DFT results

Formula & Space group & Method & Density of states within about 0.2 eV of the Fermi level [states/eV per atom] & Spin polarisation near the Fermi level [%] & Largest spin moment on one atom [μB] \\
\hline
FeMnB & Fmmm & LDA & 1.357 & 34.65 & 0.911 \\